DFT results

When HfZr3Au2 (space group P4mm) is calculated with DFT-HSE06, the calculated energy band gap is 0.00 eV.
When HfWTi2Si4 (space group No. 25) is calculated with HISS, the calculated energy band gap is 0.00 eV.
When NaIn2GaI4 (space group No. 10) (-1.5% strain applied along the [001] axis) is calculated with DFT-PBEsol, the calculated energy band gap is 1.04 eV.
We ran DFT-HSE06 on Mg8SeTe7 (space group No. 156) and found that its calculated energy band gap is 2.93 eV.
We ran DFT-HSE06 on InSn (space group No. 123) (under 4 GPa) and found that its calculated energy band gap is 0.00 eV. Experiment gives InSn (phase not stated) at ambient pressure a band gap of 0 eV (a metal, no gap).
When NaGaSe2 (space group No. 122) is calculated with vdW-DF-cx, the calculated energy band gap is 1.95 eV.
We ran rMGGAC on Al3NP2 (space group P63mc) (at 7.5 GPa) and found that its calculated energy band gap is 1.07 eV.
When LaW2SiGeC (space group No. 99) is calculated with DFT-HSE06, the calculated energy band gap is 0.00 eV.
When Ge2Bi2TeSe5 (space group No. 8) is calculated with GW (G0W0 from r2SCAN), the calculated energy band gap is 1.01 eV.
We ran HSE12s on alpha-VIr (space group Cmmm) (+2.4% uniaxial strain along [010]) and found that its calculated energy band gap is 0.00 eV.
We ran DFT-HSE06 on InGa2AlSb4 (space group No. 121) and found that its calculated energy band gap is 0.81 eV.
When IrIn2 (space group No. 225) is calculated with N12, the calculated energy band gap is 0.00 eV.
When Zr4SiC2P (space group P-6m2) is calculated with MS-PBEl, the calculated energy band gap is 0.00 eV.
When Sc2InGa3N6 (space group No. 6) is calculated with evGW0@r2SCAN, the calculated energy band gap is 1.35 eV.
When CsK2Rb2F5 (space group No. 12) is calculated with revPBE0, the calculated energy band gap is 8.68 eV.
We ran DFT-r2SCAN on InAl3P3As (space group No. 6) and found that its calculated energy band gap is 1.73 eV.